Calculated properties

compound  symmetry  theory  result
PtNiYLa  Amm2, No. 38  DFT-r2SCAN  average Bader volume per La atom 22.6 Å3; average Bader volume per Y atom 16.4 Å3; average Bader volume per Ni atom 22.1 Å3; average Bader volume per Pt atom 29.3 Å3
Ti5Ni4Ru  P4/mmm  DFT-r2SCAN  average Bader volume per Ti atom 9.9 Å3; average Bader volume per Ni atom 16.6 Å3; average Bader volume per Ru atom 19.6 Å3